Task: estimate the DFT-r2SCAN result for monoclinic CaMnNH (P2_1/m, no. 11).
Answer: highest vibration at Γ, without the longitudinal shift 1201 cm⁻¹

Q: What does DFT-r2SCAN give for tetragonal CaNiSn3 (I4mm, no. 107)?
A: The highest vibration at Γ, without the longitudinal shift is 237 cm⁻¹, the lowest optical vibration is 62 cm⁻¹ and the frequency of Ca in step with its own copies is 114 cm⁻¹.

Q: What does DFT-r2SCAN give for hexagonal LaMg3Pd2 (P6/mmm, no. 191)?
A: The highest vibration at Γ, without the longitudinal shift is 384 cm⁻¹, the lowest optical vibration is 68 cm⁻¹ and the frequency of La in step with its own copies is 79 cm⁻¹.

Q: What does PBEsol+U give for trigonal BaCo(SO4)2 (P-3, no. 147)?
A: The highest vibration at Γ, without the longitudinal shift is 1142 cm⁻¹, the frequency of the strongest infrared line is 1079 cm⁻¹, the share of the strongest infrared line in the strength of all is 28 %, the strength of the strongest infrared line is 2147 km/mol per formula unit and the strength per volume of all the infrared lines is 47.31 km/mol per Å³.